homogeneous gas reaction in which ReF6 and AlI3 swap ligands to yield ReF5I and AlFI2 | PBE0-D3(BJ)//ωB97X-D3(BJ) (remark: not checked against measurements; strong spin-orbit coupling is left out) | molar reaction enthalpy Δ_rH at T = 298 K: -20.8 kJ/mol
o-hafnium(IV) oxide [#29], Y_Hf–Vac_O complex, charge 0, spin 1/2, on the O site with 3 Hf at a mean 2.10 Å, about C1 symmetry, nucleus: O with 4 Hf at 2.04 to 2.25 Å, 5.46 Å from the atom with the most spin | hybrid DFT (HSE06) (remark: the electron may be partly the host's own) | ¹⁷O principal hyperfine coupling constant (smallest in magnitude): -8.04 MHz | ¹⁷O A-tensor eigenvalue of intermediate magnitude: -8.07 MHz | ¹⁷O A-tensor eigenvalue of largest magnitude: -12.7 MHz | core-polarisation term of the isotropic ¹⁷O HFCC: 1.03 MHz
wurtzite AlN co-doped with Mg (16.7% of cation sites) and Hf (16.7% of cation sites), (0001) film, ε_xx = ε_yy = +2%, single SQS cell (Al32Mg8Hf8N48), lowest unconstrained switching pathway found, 48 f.u. switched | HSE06 on r2SCAN+rVV10 geometries | calculated energy band gap (at the transition state): 3.08 eV
hydroxylated α-cristobalite SiO2(101) (single silanols, 4.9 OH/nm²), band of the torsion of OH bonded to Si (mixed with the bend of MoH bonded to two N and O; the 2nd highest in wavenumber of 3 such; one mode per cell) at the reacting site after the step O-Mo(NMe2)3* → O-MoH(NMe2)2* + MeN=CH2 (earlier: Mo(NMe2)4 binds at O-H and loses NMe2 as HNMe2), computational cell 1.6 nm² in area | rev-vdW-DF2 (remark: such values missed their lab check in r2SCAN+rVV10; the product may have lower forms) | vibrational frequency in the harmonic approximation: 546 cm^-1
homogeneous gas reaction in which GaH(CH3)2 and SiH4 swap ligands to yield GaH2(CH3) and SiH3CH3 | ωB97X-D3(BJ) | singlet TS entropy relative to isolated reactants (T = 298 K, p = 1 bar): -155.1 J/(mol K) | zero-point energy correction to the activation enthalpy from separated reactants (singlet pathway): 12.8 kJ/mol
SiMe3Cl adsorbed on fluorinated monoclinic ZrO2(001), with 7.5 bridging F per nm², adsorbed as the whole molecule, 0.93 per square nanometre | r2SCAN+rVV10 (remark: at best metastable, as a reacted form is lower in r2SCAN+rVV10) | shortest Cl_ads–Zr_surf bond distance: 2.85 Å | largest Δd(Si-Cl) on adsorption: 0.052 Å
isolated Y atom on substrate-free single-layer h-BN with a 21.8° misorientation tilt boundary of pentagons and heptagons having homonuclear N-N bonds | r2SCAN+rVV10 (remark: not checked against measurements; the highest hop lies on one face, not in the crossing) | permeation barrier across the sheet, referenced to the lowest-energy site: 3.43 eV
amorphous InGaZnO4, O atom (bonded to 2 In, 1 Ga and 1 Zn; 3.19 Å from the defect) at an O vacancy with one H 3.5 Å away (charge -1; as H on metal; the missing O was bonded to 3 In and 1 Zn; the metals nearest to the vacant site are Zn at 1.5 Å, Zn at 1.7 Å, Zn at 1.8 Å, Zn at 2.4 Å and Zn at 3.2 Å) | LAK on r2SCAN geometries (remark: such values missed their lab check; a learned potential made the glass; metals trap two of the electrons, and in HSE06 such forms are almost never as stable as charge +1; includes a lasting rearrangement of the glass) | ¹⁷O quadrupole coupling constant (C_Q): -2.79 MHz
a-GaZnO (Ga:Zn = 1:5), O atom (bonded to 2 Ga and 2 Zn; 3.88 Å from the defect) at an O vacancy holding two H (charge +2; as one H on metal and a hydroxyl; the missing O was bonded to 1 Ga and 3 Zn; nearest metals Ga at 1.8 Å, Zn at 1.9 Å, Zn at 2.5 Å, Ga at 3.2 Å and Zn at 3.2 Å) | DFT (r2SCAN) (remark: such values missed their lab check; a learned potential made the glass) | ¹⁷O quadrupole coupling constant (C_Q): 2.04 MHz | η (EFG): 0.61
hexagonal TaSi2 (tantalum disilicide) [#180], P_i, ground-state configuration, P adjacent to 4 Si and 4 Ta, P2 gas as the P reservoir | PBEsol on rescaled r2SCAN geometries (remark: not checked against measurements) | solution energy E_sol excluding zero-point energy: 2.82 eV | E_sol incl. r2SCAN ZPE: 2.86 eV
HCHO(ads) → HCO(ads) + H(ads) on Al-terminated NiAl(100) | RPBE//rev-vdW-DF2 | reaction barrier measured from the adsorbed reactant: 0.76 eV | transition-state energy referenced to the vapor-phase reactant: -1.29 eV
O interstitial in amorphous In-Ga-O (In:Ga = 3:1), at a site where it rests at charge 0 as a peroxide ion, with O bonded to In at 2.16 Å, In at 2.25 Å, In at 2.45 Å, and O bonded to Ga at 2.01 Å, In at 2.10 Å, Fermi level at the conduction band minimum, against ½O2 | HSE06 (relaxed in HSE06) (remark: a learned potential made the glass; not checked against measurements, and a related check on crystals missed; one site in one model) | E_form, charge state -2: -0.58 eV
B4 zinc monoxide, Ag_Zn–Al_Zn complex, charge 0, C1 symmetry, local vibrational mode: the 3rd highest of 8 | PBEsol at r2SCAN's lattice (remark: its lab check passed, but had no case like this) | vibrational frequency in the harmonic approximation: 658 cm^-1
Ge(100)(2×1) with 0.5 ML OH and 0.5 ML H paired on each dimer, with OH confined to one side of the row, Cl atom (in Cl3Ti; bonded to Ti; one of 3 alike) of the adsorbed product of the step O-H* + TiCl4 → O-TiCl3* + HCl, 0.78 nm⁻² coverage | PBEsol ΔSCF on r2SCAN+rVV10 geometries (remark: its lab check passed, but had no case like this; the product may have lower forms) | Cl 2p3/2 BE (vs. E_vac of the adsorbate-free surface, one-point calibration to experiment): 203.70 eV
cubic RuSi (ruthenium monosilicide) [#221], strained along the (100) plane normal, no lateral cell relaxation | DFT (r2SCAN) (remark: run without spin, though a magnetic state lies lower at the highest stress) | tensile stress (true) at 1.2% extension: 6.20 GPa | tensile stress (true) at 3% extension: 14.5 GPa | tensile stress (true) at 6% extension: 26.1 GPa | tensile stress (true) at 9% extension: 34.3 GPa
bare Ni(111), surface Ni atom (bonded to 9 Ni, and to O and C of the adsorbate; 0.1 Å above the adsorbate-free surface's top heavy atom) beside the adsorbed product of the step CoCp(CO)2 → Co(C5H5)(CO)* + CO*, coverage 1.20 per nm² | RPBE ΔSCF on r2SCAN+rVV10 geometries (remark: its lab check passed, but had no case like this; the product may have lower forms; about the mean of a spin-split line) | Ni 2p3/2 binding energy shift relative to the substrate peak: -0.11 eV
LaCl3(10-10), reaction La(OiPr)3* → La vacancy + La(OiPr)3(g) at a top La atom (originally bonded to 8 Cl), periodic surface cell, 1.96 nm² in area | rev-vdW-DF2//r2SCAN+rVV10 (remark: not checked against measurements) | ΔE_des of the etch product: 4.61 eV
Ir [Fm-3m], cleavage through a sheet of Ru on Ir sites in the (111) plane, 3.91 Ru per nm² or 1 per 4 primitive cells of the plane, neutral cell, cut between atomic planes 2.22 Å apart | r2SCAN+rVV10 on r2SCAN geometries (remark: the same calculation in r2SCAN missed its lab check; may be of another magnetic state) | change in relaxed work of separation per Ru atom (bulk-to-surface segregation energy, negative if embrittling): 0.23 eV | relative change in relaxed cleavage energy compared with the pristine crystal: 2.5 %
an intermediate of the gas-phase abstraction MoI4 + CH3 → MoI3 + CH3I, quartet, with both the old and the new bonds, off the path | r2SCAN-D4//ωB97X-D3(BJ) (remark: not checked against measurements) | ΔH(298 K) relative to separated reactants: -12.8 kJ/mol
restructured bare β-Si3N4(0001) surface, one impact of a neutral 35 eV Ar atom, incidence along the surface normal, impact parameter 1.78 Å with respect to N at 0.8 Å depth and 0.46 Å with respect to Si at 1.9 Å depth, surface temperature 0 K, depth counted downward from the top host atom | r2SCAN molecular dynamics (remark: one trajectory, not a mean) | distance of the incident particle from the nearest target atom 1 fs into the simulation: 3.40 Å | distance of the incident particle from the nearest target atom 6 fs into the simulation: 2.87 Å | distance of the incident particle from the nearest target atom 11 fs into the simulation: 2.41 Å | distance of the incident particle from the nearest target atom 16.2 fs into the simulation: 2.10 Å | distance of the incident particle from the nearest target atom 21.9 fs into the simulation: 1.56 Å | distance of the incident particle from the nearest target atom 24.9 fs into the simulation: 1.49 Å
rutile titanium(IV) oxide [#136], F_O–F_O complex, charge +1, spin 1/2, about C1 symmetry, nucleus: Ti with 6 O at 1.86 to 2.03 Å, 2.87 Å from the atom with the most spin | r2SCAN on HSE06 geometries (remark: not checked against measurements; this charge is never the stable one) | ⁴⁷Ti quadrupolar coupling constant: 24.4 MHz
ordered Hf0.5Zr0.5O2 [#7], La_Zr–Ti_Hf complex, polar orthorhombic phase, Hf and Zr in alternate (001) planes, charge -2, spin 1/2, about C1 symmetry, nucleus: Ti with 7 O at 1.92 to 2.48 Å, part of the defect and with the most spin | DD-PBE0 on HSE06 geometries (remark: not checked against measurements) | ⁴⁷Ti quadrupolar coupling constant: -43.8 MHz
gaseous MoCp(CO)2(NO), name: dicarbonyl(cyclopentadienyl)(nitrosyl)molybdenum | G0W0@ωB97X-D3(BJ)//ωB97X-D3(BJ) (remark: not checked against measurements) | vertical ionization energy from occupied level 7 (counted from the HOMO, degenerate levels as one): 14.3 eV | vertical ionization energy from occupied level 8 (counted from the HOMO, degenerate levels as one): 14.6 eV | vertical ionization energy from occupied level 9 (counted from the HOMO, degenerate levels as one): 15.2 eV | vertical ionization energy from occupied level 10 (counted from the HOMO, degenerate levels as one): 15.4 eV | vertical ionization energy from occupied level 11 (counted from the HOMO, degenerate levels as one): 15.6 eV | vertical ionization energy from occupied level 12 (counted from the HOMO, degenerate levels as one): 16.3 eV
zinc-blende gallium monophosphide, Ga_P, total magnetic moment 3 μB for q = +1 and 2 μB for q = 0 | DD-r2SCAN (remark: the spin is unsure; such values missed their lab check) | E_em^vert (e⁻ capture, initial q = +1): 1.60 eV | vertical photoionization energy for electron emission from charge state 0: 2.18 eV | vertical emission energy for radiative hole capture at charge state 0: 0.18 eV | vertical photoionisation energy for hole release from charge state +1: 0.75 eV
amorphous Y2O3, reaction Y-O + H2 → Y-H + H-O of one molecule with one Y-O bond, at one 2.29 Å bond picked for a low transition state, with the attacked Y bonded to 6 O, and the leaving O to 3 Y at angles of 104° and 151° to the bond | r2SCAN+rVV10 (remark: not checked against measurements; a learned potential made the glass; the search is unsure in glasses with a metal) | reactant complex energy with respect to the isolated molecule and the empty glass: 0.23 eV
Si-doped AlAs (F-43m, 3.4×10²⁰ cm⁻³, 1.56% of Al sites substituted), non-SOC calculation, ordered array of neutral impurities, host at its undoped r2SCAN lattice constants | HSE06 on r2SCAN geometries (remark: not checked against measurements) | ΔE_VBM (doped minus undoped, host cores aligned): -0.013 eV | unfolded weight at the valence band edge E_v: 99 % | proportion of the VBM wavefunction residing on Si: 0.2 % | change in CBM energy due to doping, with the host atom cores as reference: -0.046 eV | spectral weight retained by the conduction band edge: 99 % | fraction of the conduction band edge state on silicon: 2.6 %
interstitial O near the interface of amorphous HfO2 on amorphous InGaZn4O7, 5.1 Å into the amorphous InGaZn4O7 from interface 2, bonded to 2 Ga + 2 Zn at charge 0, bonded to 2 Ga + 2 Zn at charge -2 | DFT (r2SCAN) (remark: one site in one model; shallow levels aren't counted; the defect moves or rebonds away from this site) | equilibrium trap charge state with E_F at E_v of a-InGaZn4O7: 0.00 e | stable charge state with the Fermi level at the conduction band minimum of a-InGaZn4O7: -2 e
zinc-blende GaAs [F-43m], Rh on Ga's site, in its lowest form at each charge | hybrid DFT (HSE06) | one third of the trace of the isotropic elastic dipole tensor, Tr(P)/3, in the -1 charge state with the Fermi energy at the valence-band edge (positive if the defect expands the lattice): -0.4 eV
SiCl3–H bond-breaking step SiHCl3* → SiCl3* + H* on Si-terminated t-WSi2(112) with 9.6 CO nm⁻² preadsorbed, slab area 1.24 × 10⁻¹⁴ cm² per cell | harmonic transition-state theory on r2SCAN+rVV10//rev-vdW-DF2 (remark: the same calculation in rev-vdW-DF2 missed its lab check on clean surfaces' barriers; the layer has a lower arrangement that the search missed; the barrier may be far too high, as the path may not begin at the reactant's lowest pose; the saddle has no imaginary mode on a rigid slab; a structure isn't fully relaxed; the surface itself rearranges; counts from the reactant's rearranged layer; the top may be too high, as its layer is in a higher form than the reactant's; the search may have missed a lower arrangement of the layer; may include a further rebuilding of the surface; the layer is metastable; the saddle is mainly another motion than the bond's breaking; may be too fast, as any rise to the separated fragments isn't counted) | log10 of the reactive sticking probability at 300 °C, assuming no blocking by the layer: -14.6
diamond cubic elemental silicon, Se_Si–Se_Si complex, charge +1, spin 1/2, about D3d symmetry, nucleus: Si with 4 Si at 2.35 to 2.36 Å, 3.86 Å from the atom with the most spin, mean of 6 alike | r2SCAN on HSE06 geometries (remark: probably depends on the cell's size; sensitive to the k-mesh; the isotropic part lacks core polarization) | isotropic ²⁹Si hyperfine parameter A_iso: -13.9 MHz | anisotropic ²⁹Si hyperfine constant b (A∥ = a + 2b): -0.50 MHz
amorphous In2O3, In atom (bonded to 6 O at 2.09 to 2.54 Å) (the lower in coupling of 2 such), quenched structure 5, no defects | HSE06 on r2SCAN geometries (remark: such values missed their lab check, which had only other elements; a learned potential made the glass) | C_Q(¹¹⁵In): 174 MHz
polar orthorhombic (Pca2_1) HfO2, Mg on 3.12% of cation sites, compensating O vacancies on 1.56% of O sites, uncompensated O vacancies on 3.12% of O sites, cell and ions relaxed to zero stress, single Hf31MgO61 SQS cell | hybrid DFT (HSE06) (remark: not checked against measurements) | calculated energy band gap (counting any defect levels): 2.53 eV